Computed values

crystal  space group  theory  remark  result  measured
Nb2Co3Ga  P63/mmc, no. 194  PBEsol+DMFT at 600 K with a fixed double counting, paramagnetic  -  paramagnet's gap by DMFT 0.0 eV; mass enhancement by DMFT 1.46; electronic heat capacity coefficient γ by DMFT, per formula unit 33.6 mJ/(mol K²); largest instantaneous local moment along one axis by DMFT 1.76 μB; paramagnet's largest lasting local moment along one axis by DMFT 0.42 μB  -
Ba6N3H2Br  P-3m1  r²SCAN  -  magnetic moment 0.00 μB per atom  -
Ba2LuNbO6  Fm-3m  r²SCAN  -  density 7.19 g/cm³; energy above competing phases -85 meV/atom; cohesive energy 6.60 eV/atom  -
Ti6IrGa  Pm-3, no. 200  the RPA on formation and cohesion (on r2SCAN's orbitals)  from hcp Ti  formation energy by the RPA -0.37 eV per atom  -
Mn2Sn  P63/mmc, no. 194  r²SCAN  -  magnetic moment 0.00 μB per atom  saturation moment per atom 0.9 μB
cubic perovskite KCaCl3  -  r2SCAN+rVV10  -  density 2.05 g/cm³; energy above competing phases 67 meV/atom; cohesive energy 3.98 eV/atom  KCaCl3 (chlorocalcite, Pnma): density 2.155 g/cm³ (calculated from unit cell, X-ray)
YAl3Ge3  R-3, no. 148  r²SCAN  -  density 4.20 g/cm³; energy above competing phases -5 meV/atom; cohesive energy 4.14 eV/atom; states at Fermi level 0.11 per eV per atom  -
orthorhombic MoB  -  r²SCAN  -  formation energy -0.51 eV per atom  MoB (phase not stated): formation enthalpy -21 kcal/mol (298 K)
Ba5Bi2O2  C2/m  r2SCAN+rVV10  -  formation energy -1.89 eV per atom  -
BaMg2Sb2  P-3m1, no. 164  r²SCAN  -  shear modulus 27 GPa; Young's modulus 67 GPa  -
Al2O3  Pbcn, no. 60  r²SCAN  -  density 4.07 g/cm³; energy above competing phases 101 meV/atom; cohesive energy 6.35 eV/atom  Al2O3 (phase not stated): density 3980 kg/m³ (ceramic, 99.5% Al2O3), cohesive energy 728.32 kcal/mol (0 K)
Ca2Mn3O8  C2/m, no. 12  r²SCAN  -  formation energy -2.52 eV per atom  -